hydrogenated amorphous silicon carbonitride (SiCN:H) with 39% H (modelled as Si36N22C28H54), reaction Si-C + HF → Si-F + H-C of one molecule with one Si-C bond, at one 1.89 Å bond picked for a low product, with the attacked Si bonded to 1 H, 1 N and 2 C, and the leaving C to 1 H and 3 Si at angles of 90°, 110° and 146° to the bond by r²SCAN+rVV10 (remark: the glass is a bond-switching model) => zero-point energy correction to the pre-reaction complex energy (relative to the free gas and the empty glass) 0.05 eV, change in zero-point energy from the isolated gas molecule and empty glass to the transition state -0.02 eV, ZPVE contribution to the reaction energy ΔEr (w.r.t. the gas-phase reactant and guest-free glass) 0.11 eV
amorphous SiOCN (hydrogen content 11 at.%, cell composition Si40O40N18C10H14), reaction Si-C + HF → Si-F + H-C of one molecule with one Si-C bond, for one 1.98 Å Si–C bond selected for low product energy, attacked Si coordinated by 3 O and 1 C, leaving C by 2 H and 2 Si, at 101°, 102° and 140° to the breaking bond by r²SCAN+rVV10 (remark: the glass is a bond-switching model) => zero-point energy correction to the pre-reaction complex energy (relative to the free gas and the empty glass) 0.07 eV, change in zero-point energy from the isolated gas molecule and empty glass to the transition state -0.02 eV, ZPVE contribution to the reaction energy ΔEr (w.r.t. the gas-phase reactant and guest-free glass) 0.13 eV